Calculated properties

Task: estimate the GGA-PBEsol result for Sc3Se2S (Immm) (remark: without LO-TO splitting).
Answer: top zone-centre optical mode 372 cm-1